bixbyite In$_2$O$_3$ (Ia$\bar{3}$), $\mathrm{Sc_{In}}$, In site with C2 symmetry, charge state +2, free-carrier scattering neglected, defect concentration 1 × 10²⁰ cm⁻³ by PBEsol (partly with r2SCAN force constants) + T-matrix and Boltzmann transport (remark: the same calculation in r2SCAN missed its lab check on dopants that give free carriers) -> mean phonon-defect scattering rate from the mass change alone (0.5 THz) 0.0062 ns⁻¹, mean phonon-defect scattering rate from the mass change alone (1 THz) 0.094 ns⁻¹, mean phonon-defect scattering rate from the mass change alone (1.5 THz) 0.46 ns⁻¹, mean phonon-defect scattering rate from the mass change alone (2 THz) 1.4 ns⁻¹, mean phonon-defect scattering rate from the mass change alone (3 THz) 7.1 ns⁻¹, mean phonon-defect scattering rate from the mass change alone (4 THz) 26 ns⁻¹
β-Ga$_2$O$_3$, $\mathrm{Ni_{Ga}}$, octahedral Ga position, defect charge +1, N$_{defect}$ = 1 x 10^20 cm^-3, carrier scattering of phonons omitted by HSE06 (partly with r2SCAN force constants) + T-matrix and Boltzmann transport (remark: the same calculation in r2SCAN missed its lab check on dopants that give free carriers; the change in the bonds probably reaches beyond the atoms calculated) -> mean phonon-defect scattering rate from the mass change alone (1.5 THz) 0.011 ns⁻¹, mean phonon-defect scattering rate from the mass change alone (2 THz) 0.040 ns⁻¹, mean phonon-defect scattering rate from the mass change alone (3 THz) 0.21 ns⁻¹, mean phonon-defect scattering rate from the mass change alone (4 THz) 1.9 ns⁻¹, mean phonon-defect scattering rate from the mass change alone (6 THz) 3.0 ns⁻¹
4H-SiC, $\mathrm{H_{C}}$, polytype 4H, site C(k), defect charge -1, H off-site after relaxation, free-carrier scattering excluded, 1E20 defects/cm3 by HSE06 (partly with r2SCAN force constants) + T-matrix and Boltzmann transport (remark: the same calculation in r2SCAN missed its lab check on dopants that give free carriers; from a small supercell, whose images affect the defect strongly; rough, as an atom is too loosely held to be harmonic) -> mean phonon-defect scattering rate from the mass change alone (2 THz) 0.010 ns⁻¹, mean phonon-defect scattering rate from the mass change alone (3 THz) 0.052 ns⁻¹, mean phonon-defect scattering rate from the mass change alone (4 THz) 0.16 ns⁻¹, mean phonon-defect scattering rate from the mass change alone (6 THz) 0.80 ns⁻¹, mean phonon-defect scattering rate from the mass change alone (8 THz) 2.7 ns⁻¹, mean phonon-defect scattering rate from the mass change alone (12 THz) 6.2 ns⁻¹
ZnInGaO$_4$ (R3m), $\mathrm{Re_{In}}$, ordered approximant, q = +1 defect with 3 unpaired e⁻, 1E20 defects/cc, free-carrier scattering not included by r2SCAN + T-matrix and Boltzmann transport (remark: this method missed its lab check on dopants that give free carriers; leaves out scattering by the defect's spin or reorientation; the real, disordered material conducts heat much less well) -> mean phonon-defect scattering rate from the mass change alone (0.5 THz) 0.0064 ns⁻¹, mean phonon-defect scattering rate from the mass change alone (1 THz) 0.11 ns⁻¹, mean phonon-defect scattering rate from the mass change alone (1.5 THz) 0.75 ns⁻¹, mean phonon-defect scattering rate from the mass change alone (2 THz) 6.2 ns⁻¹, mean phonon-defect scattering rate from the mass change alone (3 THz) 15 ns⁻¹, mean phonon-defect scattering rate from the mass change alone (4 THz) 29 ns⁻¹